{"compound": "amorphous SiO2 with 4.1 OH per nm²", "system": "reaction OH* + BuSH → SBu* + H2O (BuSH = butanethiol), 1.45 nm² cell", "method": "r2SCAN+rVV10", "remark": "not checked against measurements; one patch of a glass that a learned potential made; the slab has a lower form", "reaction energy with the products still adsorbed, referenced to the separated reactants [eV]": 0.14, "reaction energy from the separated reactants to the separated products [eV]": 0.34, "desorption energy E_des of the gas-phase product [eV]": 0.20}
{"compound": "clean (001) surface of silicon with 2×1 periodicity", "system": "reaction Ge2H6(g) → GeH3* + GeH3* (dissociative adsorption; the two halves go to facing atoms of two dimer rows) at whichever two nearby dimer atoms give the lowest path (bare Si and bare Si), periodic surface cell, 2.36 nm²", "method": "r2SCAN+rVV10", "remark": "a state with two lone dangling bonds may have a lower, spin-polarized form", "bond length d_Ge–Si in the reaction product (shorter of two new bonds) [Å]": 2.38, "product Ge–Si distance for the longer of the two bonds formed in the reaction [Å]": 2.38}